Simulation summary

compound; symmetry; method; remark; mixing enthalpy with respect to P6/mmm MoB₂ and P6/mmm WB₂ [meV atom⁻¹]
MoW₂B₆; #166; r2SCAN; doubtful: the cell and its end members may not have kept one structure; -8.040